Simulation summary

amorphous InGaZnO4 of low density (5.24 g/cm³), In atom (bonded to 5 O; 3.74 Å from the defect) at an O vacancy holding two H (charge +2; as one H on metal and a hydroxyl; the missing O was bonded to 2 Ga and 1 Zn; nearest metals Ga at 1.7 Å, Ga at 1.9 Å, In at 4.0 Å, Ga at 4.0 Å and Zn at 4.2 Å) by LAK on r²SCAN geometries (remark: such values missed their lab check, which had only other elements; a learned potential made the glass) => ¹¹⁵In NQCC (C_Q) 140 MHz
amorphous In-Ga-Zn oxide (In:Ga:Zn = 4:2:3), In atom (bonded to 5 O; 3.79 Å from the defect) at interstitial H (charge +1; as a hydroxyl; nearest metals Zn at 2.4 Å, In at 2.5 Å, Zn at 2.5 Å, In at 2.6 Å and In at 2.6 Å) by HSE06 on r²SCAN geometries (remark: such values missed their lab check, which had only other elements; a learned potential made the glass; the sign means little, as η is near 1) => ¹¹⁵In NQCC (C_Q) -115 MHz
amorphous In-Ga oxide (In:Ga = 3:1), In atom (with a share of the trapped electrons; neighbours O at 2.11, 2.13, 2.23, 2.31 and 2.38 Å; nearest metal Ga at 2.78 Å; 1.95 Å from the defect) at an O vacancy (charge 0; the missing O was bonded to 2 In and 1 Ga; nearest metals Ga at 1.6 Å, In at 2.0 Å, In at 2.6 Å, In at 2.9 Å and In at 3.7 Å) by r2SCAN meta-GGA (remark: such values missed their lab check, which had only other elements; a learned potential made the glass) => ¹¹⁵In NQCC (C_Q) 260 MHz, EFG tensor asymmetry 0.57
amorphous In-Ga-Zn oxide (In:Ga:Zn = 2:1:1), In atom (bonded to 5 O; 3.12 Å from the defect) at interstitial H (charge -1; as a hydroxyl; nearest metals Zn at 2.5 Å, Ga at 2.8 Å, In at 2.8 Å, In at 3.0 Å and In at 3.0 Å) by HSE06 on r²SCAN geometries (remark: such values missed their lab check, which had only other elements; a learned potential made the glass; it may ionize in a larger cell; metals trap two of the electrons, and in HSE06 such forms are almost never as stable as charge +1; the sign means little, as η is near 1) => ¹¹⁵In NQCC (C_Q) -158 MHz
amorphous In2O3, In atom (bonded to 6 O at 2.11 to 2.31 Å), defect-free, quenched sample 4 by LAK on r²SCAN geometries (remark: such values missed their lab check, which had only other elements; a learned potential made the glass) => ¹¹⁵In NQCC (C_Q) 141 MHz
In-Ga-Zn oxide (amorphous, 1:3:2 metal atomic ratio), In atom (bonded to 5 O; to 6 O without the defect; 2.50 Å from the defect) at an O vacancy (charge +2; the missing O was bonded to 2 In and 1 Zn; nearest metals In at 2.2 Å, In at 2.5 Å, Zn at 2.7 Å, Ga at 3.4 Å and Ga at 3.5 Å) by LAK on r²SCAN geometries (remark: such values missed their lab check, which had only other elements; a learned potential made the glass; includes a lasting rearrangement of the glass) => ¹¹⁵In NQCC (C_Q) -148 MHz
In-Ga-Zn oxide (amorphous, 3:1:1 metal atomic ratio), In atom (bonded to 6 O; to 7 O without the defect; 3.92 Å from the defect) at an O vacancy (charge +2; the missing O was bonded to 2 In and 2 Zn; nearest metals In at 2.0 Å, Zn at 2.3 Å, Zn at 2.3 Å, In at 3.0 Å and Zn at 3.4 Å) by HSE06 on r²SCAN geometries (remark: such values missed their lab check, which had only other elements; a learned potential made the glass; includes a lasting rearrangement of the glass) => ¹¹⁵In NQCC (C_Q) 352 MHz
In-Ga-Zn oxide (amorphous, 2:1:2 metal atomic ratio), In atom (bonded to 5 O; 3.82 Å from the defect) at interstitial H (charge -1; as a hydroxyl; nearest metals Zn at 2.4 Å, Ga at 2.5 Å, Ga at 2.6 Å, In at 2.8 Å and Ga at 2.8 Å) by HSE06 on r²SCAN geometries (remark: such values missed their lab check, which had only other elements; a learned potential made the glass; the structure isn't a minimum in HSE06; it may ionize in a larger cell; metals trap two of the electrons, and in HSE06 such forms are almost never as stable as charge +1; includes a lasting rearrangement of the glass) => ¹¹⁵In NQCC (C_Q) 110 MHz